formula & space group & theory & result \\
\hline
La4SiAsS2 & P2/m, #10 & r2SCAN+rVV10 & band centre from the Fermi level (filled shells, As 4s) -10.31 eV; electrons per atom (filled shells, As 4p) 3.7; band centre from the Fermi level (filled shells, As 4p) -2.34 eV; electrons per atom (filled shells, S 3p) 4.6; band centre from the Fermi level (filled shells, S 3p) -4.19 eV \\
SrGa2As2 & R-3m, #166 & r2SCAN+rVV10 & band centre from the Fermi level (filled shells, As 4p) -3.55 eV \\
Ba2YTe3 & C2/m, #12 & r2SCAN+rVV10 & band centre from the Fermi level (filled shells, Te 5p) -3.70 eV \\
CuMgIn4S8 & R3m & r²SCAN & band centre from the Fermi level (filled shells, S 3p) -2.43 eV \\
AgSn4Se8 & R-3m & r2SCAN+rVV10 & band centre from the Fermi level (filled shells, Se 4p) -3.13 eV \\
La4Mn2As5 & P-3m1, #164 & r2SCAN+rVV10 & band centre from the Fermi level (filled shells, As 4s) -10.67 eV; electrons per atom (filled shells, As 4p) 4.0; band centre from the Fermi level (filled shells, As 4p) -2.65 eV \\
YZrTe3 & P21/m, #11 & r2SCAN+rVV10 & band centre from the Fermi level (filled shells, Te 5p) -3.23 eV \\
Cu3In2Cr4Se12 & C2/m & r²SCAN & band centre from the Fermi level (filled shells, Cr 3d) -2.05 eV; electrons per atom (filled shells, Se 4p) 4.6; band centre from the Fermi level (filled shells, Se 4p) -2.82 eV \\
BaEuHgTe3 & Cmcm, #63 & r2SCAN+rVV10 & band centre from the Fermi level (filled shells, Hg 5d) -8.27 eV; electrons per atom (filled shells, Te 5s) 1.8; band centre from the Fermi level (filled shells, Te 5s) -11.75 eV; electrons per atom (filled shells, Te 5p) 4.9; band centre from the Fermi level (filled shells, Te 5p) -3.00 eV \\
BaYPdSe3 & Pnma & r2SCAN+rVV10 & band centre from the Fermi level (filled shells, Se 4p) -2.78 eV \\
C16H8Br4I3S12 & P-1, #2 & r2SCAN+rVV10 & band centre from the Fermi level (filled shells, I 5p) -2.30 eV; electrons per atom (filled shells, Br 4p) 4.9; band centre from the Fermi level (filled shells, Br 4p) -4.37 eV \\
La3BiS2 & P-3m1, #164 & r2SCAN+rVV10 & band centre from the Fermi level (filled shells, Bi 6p) -2.15 eV; electrons per atom (filled shells, S 3p) 4.5; band centre from the Fermi level (filled shells, S 3p) -4.61 eV \\